{"formula": "PtAl2", "sg": "No. 225", "case": "one S atom captured by the Pt monovacancy, sulfur with 8 Al in its first coordination shell", "xc": "DFT (r2SCAN)", "Bader charge on S [e]": -1.92, "V_Bader(S) [Å³]": 28.0}
{"formula": "bare (10-10) surface of GaN", "case": "ordered monolayer of the phosphonic acid C11H26NO3P (R-PO(OH)2 → RPO3H* + H*, R = 11-aminoundecyl, H* on a surface anion)", "xc": "optB88-vdW on rev-vdW-DF2 geometries", "remark": "this kind of calculation missed its lab check; at one density or more, protons moved, so the layer isn't quite the equation's product", "packing density with the lowest energy per molecule among 2.43, 3.04 and 4.06 [molecules/nm²]": 3.04}